First-principles data

According to r2SCAN, an O atom (bonded to 3 In and 1 Ga; 3.37 Å from the defect) at an O vacancy (charge 0; the missing O was bonded to 3 In; nearest metals In at 1.7 Å, In at 1.9 Å, In at 2.6 Å, Ga at 3.4 Å and Ga at 3.5 Å) in a-InGaO (In:Ga = 1:1) (remark: not checked against measurements; a learned potential made the glass; with the core hole its sign may differ) has an O 1s XPS binding energy shift (initial-state approximation) referenced to the mean of all O sites in the defect-free film of 0.40 eV and an initial-state oxygen 1s core-electron binding energy minus that of the same atom without the defect of 0.08 eV.
According to ωB97M-V/SMD//B3LYP-D4, the second transition state in the aqueous cleavage of the Si-O bond of SiF3-OB(OH)2 (a cluster model of borosilicate glass) by H3PO4 (3 further explicit waters, etchant at 1 mol/L, associative path; at this point: Si-O forms and H transfer) has a Si-O Wiberg bond order (bond to the leaving group) of 0.63, an intrinsic atomic orbital (IAO) charge on the Si center of 2.01 e, a net atomic charge of the leaving O from IAO population analysis of -0.86 e and a Wiberg bond index of the forming Si–O bond of 0.06.
At the r²SCAN+rVV10 level, the reaction O-Hf(C5H5)(NMe2)2* + H2O → O-Hf(C5H5)(NMe2)(OH)* + HNMe2 (co-reactant's ligand exchange; following O-H* + HfCp(NMe2)3 → O-Hf(C5H5)(NMe2)2* + HNMe2; the grafted Hf is bonded to one O and one OH of the surface) on hydroxylated hexagonal La₂O₃(0001) surface with 10.0 OH/nm² (lateral cell area of 1.20 nm²) (remark: other bonds change too) shows a d_Hf-O (new bond, final state) of 2.12 Å.
According to DD-RSH-CAM, a substitutional Rh impurity at the Si site in 3C-SiC (No. 216) (remark: a lower state may be missing; a further charge may be stable) has a highest stable charge state of 1 e and a lowest charge state that is stable of -1 e.
At the PBEsol ΔSCF on r²SCAN geometries level, interstitial H in α-Al2O3 (R-3c) (charge +1, atom: Al with 6 O at 1.77 to 2.18 Å, 2.0 Å from the defect) (remark: such values missed their lab check, which had only other elements) shows an E_B(Al 2p) − E_B(Al 2p, perfect crystal) of 0.69 eV.
At the ωB97M-V/SMD//B3LYP-D4 level, the formation of GeF(OH)(GeH₃)(SiH₃) and SiH₄ from HF and Ge(OH)(GeH₃)(SiH₃)₂ in aqueous solution (solutes in molecular (undissociated) form, 1 M in pure water, implicit solvation only) (remark: checked against only a few measurements; the continuum hydrates HF too weakly) shows a reaction Gibbs energy Δ_rG at 25 °C of -60.8 kJ/mol and a reaction electronic energy of -52.3 kJ/mol.
At the r2SCAN level, Pd on Al's site in RuAl (Pm-3m) shows a partial charge on palladium from Bader analysis of -0.31 e, a magnetic moment on the Pd atom of 0.0 μ_B, a V_rel of 2.6 Å³, a d_min(Pd-Ru) of 2.61 Å and a d_min(Pd-Al) of 2.98 Å.
According to r²SCAN on r²SCAN+rVV10 geometries, intact adsorbed N2H4 on dried a-SiO₂ with strained, exposed Si atoms and 1.4 free OH groups per nm² (adsorbed at an areal density of 0.69/nm²) (remark: one small patch, and a learned potential made the glass; the surface is metastable, as it has a lower form) has a change in vacuum level on adsorption (after minus before) of -0.74 eV.
At the B2GP-PLYP-D3(BJ)//ωB97X-D3(BJ) level, the gas-phase dissociative ionization e⁻ + BuPO3H2 → nBu + PO(OH)2⁺ + 2 e⁻ (parent molecule: butylphosphonic acid) (remark: not checked against measurements) shows an E_th (thermochemical, 0 K) of 11.90 eV.
According to r2SCAN, a Ga atom (bonded to 4 O; 3.83 Å from the defect) at interstitial H (charge +1; as a hydroxyl; nearest metals In at 2.6 Å, In at 2.6 Å, Ga at 2.8 Å, In at 2.8 Å and In at 3.2 Å) in a-InGaO (In:Ga = 3:1) (remark: not checked against measurements; a learned potential made the glass; includes a lasting rearrangement of the glass; without the cell's charged background, about 0.2 eV higher per unit of positive charge; with the core hole its sign may differ) has a Ga 1s XPS binding energy shift (initial-state approximation) referenced to the mean of all Ga sites in the defect-free film of -0.44 eV and an initial-state gallium 1s core-electron binding energy minus that of the same atom without the defect of 0.08 eV.
At the PBEsol level, the band of the Si-H stretch of SiH bonded to three Si (2 modes per cell) at the reacting site after the step SiH2Cl2(g) → SiH2Cl* + Cl* (at two bonded surface atoms (bare Si and bare Si)) on Si(110) surface with all other sites capped by H (A_cell = 1.3 nm²) (remark: the product may have lower forms) shows an ω_harm (intensity-weighted mean) of 2096 cm^-1.
At the PBEsol level, randomly distributed C interstitials in Rh (No. 225) (N_defects/N_sites = 12.0/100) shows a N(E_F) of 1.4 states/(eV atom).